Simulation summary

C7H3F2Sb (No. 11)
functional: PBEsol+D3(BJ)
heat of formation: -0.07 eV/atom

MgScRhPt (No. 216)
functional: DFT-PBEsol
calculated E_gap: 0.00 eV

Ag3InAl2Se6 (No. 82)
functional: MACE-MPA-0 (machine-learned potential)
volume: 26.6 Å^3/atom

Hf2TaZrS8 (No. 156)
functional: r2SCAN+rVV10
density of electronic states g(E) within roughly 0.4 eV on either side of the Fermi level: 0.235 states/eV per atom
shear modulus (VRH average): 27.88 GPa
E_VRH: 67.95 GPa
elastic stiffness constant C11: 151.7 GPa
elastic stiffness constant C12: 32.14 GPa
elastic stiffness constant C13: 8.86 GPa

Pb2CdS2Se (No. 5)
functional: PET-MAD-S 1.6 (machine-learned potential)
shear sound speed (polycrystalline): 1.554 km s⁻¹
Debye temperature from elastic constants: 177.2 K

RbBrF6 (No. 166), on the lattice of CsBrF6
functional: HSE06+BSE
binding energy of the lowest Q = 0 exciton: 3.052 eV
photon energy of the first optically allowed exciton resonance: 2.856 eV

Co5Cu2Al7 (No. 65)
functional: PET-OMat-S (machine-learned potential)
shear modulus (VRH average): 54.26 GPa
E_VRH: 145.7 GPa
ν_VRH: 0.343
longitudinal wave velocity of the polycrystalline aggregate: 6.146 km s⁻¹
shear sound speed (polycrystalline): 3.006 km s⁻¹
Debye temperature from elastic constants: 438.4 K

CaCu2ZrS4 (No. 23), at 3 GPa
functional: DFT (r2SCAN)
remark: doubtful: the gap is so narrow that the bands may be crossed or inverted
calculated E_gap: 0.12 eV

CaIrGaSn (No. 36), at 0.5 GPa
functional: hybrid DFT (HSE06)
volume: 20.5 Å^3/atom

Pb2TiSiO6 (No. 123)
functional: hybrid DFT (HSE06)
calculated E_gap: 1.97 eV

C20H16Br2 (P-1), at 3 GPa
functional: HSE06+D3
d_max from H to its first coordination shell: 1.083 Å
dilatation ΔV/V: -15.63 %

Li10Zn4O9 (No. 137), +0.5% biaxial strain in the (001) plane
functional: hybrid DFT (HSE06)
lattice parameter a: 9.734 Å
length of lattice vector c: 4.606 Å
calculated density: 3.614 g/cm³
average nearest-neighbor distance ⟨dNN⟩: 1.925 Å
d_min(Zn–first shell): 1.978 Å
d_max from Zn to its first coordination shell: 2.005 Å

Cu2InBi (No. 25)
functional: DFT-PBEsol
volume: 19.5 Å^3/atom

Ga5Sn2 (No. 12)
functional: DFT (r2SCAN)
volume: 21.0 Å^3/atom

Pt4Fe4Ga (No. 139)
functional: DFT-PBEsol
heat of formation: -0.21 eV/atom

Co7Ni3 (No. 12)
functional: SevenNet-l3i5 (machine-learned potential)
heat of formation: -0.03 eV/atom